First-principles data

[ωB97X-D3(BJ)] pre-reaction complex of the gas-phase oxidative addition Pt(CH3)2(CO) + Cl2 → Pt(CH3)2Cl2(CO), S = 0: interatomic distance for the Cl–Cl bond that undergoes cleavage = 1.99 Å, Mayer index for the Cl–Cl bond that undergoes scission = 1.06, Pt-Cl distance, shorter of the reaction's new bonds = 2.44 Å, Pt–Cl bond order (Mayer) for the shorter of the bonds formed in the reaction = 0.31, Pt–Cl distance for the longer bond formed in the reaction = 3.72 Å, MBO of the longer Pt–Cl bond formed by the reaction = 0.02
[ωB97X-D3(BJ)] gas-phase oxidative addition TaHCp2 + Cl2 → TaHCp2Cl2: length of the broken Cl–Cl bond at the product geometry = 3.09 Å, Mayer bond index of the former Cl–Cl bond in the product = 0.00, d(Ta-Cl), shorter new bond, product = 2.46 Å, shorter new Ta-Cl bond in the product, Mayer bond order = 0.95, equilibrium Ta-Cl distance of the longer new bond in the product = 2.49 Å, MBO(Ta-Cl), longer new bond, product = 0.87